- low-density a-InGaZnO<sub>4</sub> model with ρ = 4.75 g·cm⁻³, O atom (bonded to 1 In, 1 Ga and 1 Zn at 1.87 to 2.14 Å), defect-free, quenched sample 3: LAK on r2SCAN geometries (remark: such values missed their lab check; a learned potential made the glass) ¹⁷O quadrupole coupling constant (C_Q) 4.51 MHz
- α-quartz SiO2 (space group P3221), Ga on Si's site next to interstitial H, net spin 0 μB at charge 0 and 1 μB at charge -1: HSE06 (remark: it has rearranged away from the named sites; one charge is never the lowest (negative U); such values missed their lab check) E(q = 0, R<sub>eq</sub> of q = -1) − E(q = 0, R<sub>eq</sub> of q = 0) 2.76 eV